r²SCAN+rVV10 predicts that a single W adatom at a close-packed step of Mo(110) (remark: the slab's magnetism may be an artefact) has a closest Mo contact distance at the base of the step of 2.39 Å, a Bader charge at the step's foot of -0.25 e and an absolute Hirshfeld spin magnetic moment at the base of the step of 0.00 μB.
transition-state theory on rev-vdW-DF2//r²SCAN+rVV10 predicts that MoO2Cl2 adsorbed on bare tetragonal W2N(001), of the β-Mo2N type (simulation cell cross-section 1.46 nm²) (remark: not checked against measurements; its electronic state is in doubt; the slab has a lower form) has a molecular desorption activation energy from the local Arrhenius slope at 250 °C of 5.95 eV, a log10 of the rate coefficient for molecular desorption in s⁻¹ at 150 °C of -51.4, a log10 of the rate coefficient for molecular desorption in s⁻¹ at 250 °C of -37.8, a log10 of the rate coefficient for molecular desorption in s⁻¹ at 350 °C of -28.6 and a log10 of the rate coefficient for molecular desorption in s⁻¹ at 450 °C of -22.0.